Crystal	Method	Remark	Result
gas-phase reaction [Sn(OtBu)2]2 → 2 Sn(OtBu)2	a collision-limit estimate on r2SCAN-D4//PBE0-D3(BJ)	not checked against measurements	log10 k_∞ (s⁻¹), upper bound, 200 °C 2.7; log10 k_∞ (s⁻¹), upper bound, 300 °C 5.8; log10 k_∞ (s⁻¹), upper bound, 400 °C 8.1
HCOO/Mo(110) adsorption system	rev-vdW-DF2	-	nearest-neighbour O_ads–Mo_surf distance 2.15 Å; nearest-neighbour C_ads–Mo_surf distance 2.26 Å; maximum O-C bond length within the adsorbate 1.37 Å; C-H bond length of the adsorbed species 1.10 Å